Computed values

PBEsol ΔSCF on r²SCAN+rVV10 geometries predicts that a C atom (in C4H12NSi; bonded to 2 H, N and C; one of 2 alike) of the adsorbed product of the step O-H* + SiH2(NEt2)2 → O-SiH2(NEt2)* + HNEt2 on hydroxylated α-cristobalite SiO2(101) (single silanols, 4.9 OH/nm²) (adsorbed at an areal density of 0.61/nm²) (remark: its lab check passed, but had no case like this; the product may have lower forms) has a core-level C 1s binding energy (from the vacuum level of the adsorbate-free surface, calibrated to one measured line) of 291.26 eV.

r²SCAN ΔSCF on r²SCAN+rVV10 geometries gives a C atom (bonded to H and 2 C; one of 3 alike) of intact adsorbed pyridine on O(2×2)/Ru(0001) surface with hcp-site O at 1/4 ML coverage (adsorbed at an areal density of 0.99/nm²) (remark: its lab check passed, but had no case like this) a core-level C 1s binding energy (from the Fermi level, calibrated to one measured line) of 284.74 eV.

r²SCAN ΔSCF on r²SCAN+rVV10 geometries predicts that a C atom (bonded to 2 H, C and Al; one of 3 alike) of intact adsorbed AlEt3 on amorphous HfO2 surface at a coverage of 6.7 OH per nm² (adsorbed at an areal density of 0.84/nm²) (remark: its lab check passed, but had no case like this; one small patch, and a learned potential made the glass) has a core-level C 1s binding energy (from the vacuum level of the adsorbate-free surface, calibrated to one measured line) of 287.45 eV.